Calculated properties

LAK predicts that the (10-10) surface plane of hexagonal magnesium telluride (MgTe) [P6<sub>3</sub>mc] (7.9-Å-thick slab) (remark: doubtful: it includes the strain energy of another functional's geometry) has an E<sub>surf</sub> of 0.48 J/m2.